Calculated properties

Zn at the (11-23)[1-100] symmetric tilt grain boundary in hcp Ru, one solute atom per 0.83 nm²
functional: GGA-PBEsol
remark: only its sign in r2SCAN was checked against measurements
Rice-Wang change in work of separation per solute atom, solute at its most stable site on either fracture surface (negative if embrittling): -1.11 eV

H solute atom in the Σ9 (221)/[1-10] symmetric tilt GB of face-centred cubic Cu, solute concentration at the boundary of 1 atom/0.77 nm²
functional: r²SCAN
remark: only its sign was checked against measurements
Rice-Wang change in work of separation per solute atom, solute at its most stable site on either fracture surface (negative if embrittling): -0.61 eV
change in ideal work of separation per area, solute in its most stable free-surface site on either side: -0.13 J/m²